cubic ordered ScSe$_{0.25}$S$_{0.75}$ (space group Pm$\bar{3}$m); HSE06; computed band gap: 0.00 eV
monoclinic ULi$_{2}$SeS$_{2}$ (space group C2/m); HSE06; computed band gap: 2.22 eV